DFT results

Crystal; Symmetry; Case; Functional; Remark; Core-level Ag 3d binding-energy shift (relative to Ag on Zn's site at charge -1) [eV]
wurtzite zinc oxide; P6_3mc; In_{Zn}-Ag_{Zn} associate, charge 0, atom: Ag with 4 O at 2.25 to 2.37 Å, part of the defect; HSE06 ΔSCF on r²SCAN geometries; such values missed their lab check, which had only other elements; 0.51